First-principles data

- bixbyite indium(III) oxide in Ia3̄, substitutional hafnium on the indium site next to an indium vacancy, charge -1, spin 1/2, on the In site with 6 O at a mean 2.18 Å and the In site with 6 O at a mean 2.19 Å, about C1 symmetry, nucleus: In with 6 O at 2.12 to 2.22 Å, 2.16 Å from the atom with the most spin: HSE06 (remark: this charge is never the stable one; the isotropic part lacks core polarization) ¹¹⁵In hyperfine A-tensor eigenvalue with the smallest absolute value -116 MHz, intermediate-magnitude principal value of the ¹¹⁵In hyperfine tensor -119 MHz, A(¹¹⁵In) principal value (largest in magnitude) -124 MHz
- c-silicon, indium on a lattice site next to platinum on a lattice site, charge 0, spin 1/2, about Cs symmetry, nucleus: In with 3 Si at 2.54 to 2.55 Å and 1 Pt at 2.63 Å, part of the defect, 3.95 Å from the atom with the most spin: HSE06 (remark: the isotropic part lacks core polarization) ¹¹⁵In hyperfine A-tensor eigenvalue with the smallest absolute value -66.6 MHz, intermediate-magnitude principal value of the ¹¹⁵In hyperfine tensor -83.5 MHz, A(¹¹⁵In) principal value (largest in magnitude) -89.7 MHz
- zinc-blende InP in F-43m, P on In's site, charge +1, spin 1/2, about C3v symmetry, nucleus: In with 4 P at 2.54 to 2.65 Å, 4.8 Å from the atom with the most spin, mean of 6 alike: HSE06 (remark: its structure isn't quite that of the measured centre; the isotropic part lacks core polarization) ¹¹⁵In hyperfine A-tensor eigenvalue with the smallest absolute value -12.2 MHz, intermediate-magnitude principal value of the ¹¹⁵In hyperfine tensor -13.0 MHz, A(¹¹⁵In) principal value (largest in magnitude) -15.2 MHz